Calculated properties

Formula  Symmetry  Functional  Result
NiCrO₄  Cmcm, orthorhombic  HSE  computed Eg^dir 3.18 eV
U₂Re₃Si₅  P4/mnc, tetragonal  r²SCAN  DOS(EF) (with SOC) 0.65 per eV per atom
C12H12Br2Cl2CuN2  P-1  r²SCAN+rVV10 shifted to the HSE06 gap  direct-transition absorption onset at α = 1 × 10⁴ cm⁻¹ 3.18 eV; computed E_onset − Eg 0.30 eV; direct-transition absorption onset at α = 10 × 10⁴ cm⁻¹ 3.98 eV; optical absorption coefficient for vertical transitions at a wavelength of 589 nm 0.00 per μm; ideal PCE at 0.5 μm absorber thickness (direct transitions only) 1.7 %
Cs₂BaBe₂F₈  R3̄m, rhombohedral  r²SCAN shifted to the HSE06 gap  long-wavelength refractive index 1.48; optical dielectric constant 2.19; optical constant n at 589 nm 1.49; long-wavelength Δn 0.001; Δn at 589 nm 0.001; Abbe number 99